First-principles data

trigonal Ga₂AlSb₂As (P3m1) | PBE | elastic constant C44: 28.05 GPa
Mn2Co5Pt3 (P3m1) | PET-OMat-S (machine-learned potential) | elastic constant C44: 31.33 GPa | Poisson's ratio (Hill): 0.333 | polycrystalline longitudinal sound velocity: 4.537 km/s | transverse wave speed cT in a polycrystalline solid: 2.272 km/s | Debye temperature derived from elastic moduli: 326.1 K
wurtzite cadmium sulfide | SevenNet-0 (machine-learned potential) | elastic constant C44: 11.55 GPa | Poisson's ratio (Hill): 0.380 | polycrystalline longitudinal sound velocity: 3.910 km/s | transverse wave speed cT in a polycrystalline solid: 1.720 km/s | Debye temperature derived from elastic moduli: 194.5 K; vs lab value: C44 = 14.9 GPa (hexagonal, single crystal, constant electric field), Poisson's ratio = 0.38 (hexagonal, polycrystal, 293 K), longitudinal speed of sound = 4.5 km/s (300 K), transverse speed of sound = 1.84 km/s (wurtzite), Debye temperature = 219 K (wurtzite, 0 K)
rhombohedral ordered Ta₀.₂₅Nb₀.₇₅Co₂ (R3m) | SevenNet-l3i5 (machine-learned potential) | elastic constant C44: 66.37 GPa